DFT results

Within r2SCAN meta-GGA, the (100) surface of SrMg2Pd in Cmcm (ending in SrMg2Pd over SrMg2Pd) is found to have a mean tensile surface stress (τ$_{11}$ + τ$_{22}$)/2 of 0.6 N/m.
Within r2SCAN meta-GGA, the (0 1 1) facet of CuLaTeS in P2$_{1}$/c (Cu termination above Te) is found to have a mean tensile surface stress (τ$_{11}$ + τ$_{22}$)/2 of 0.7 N/m.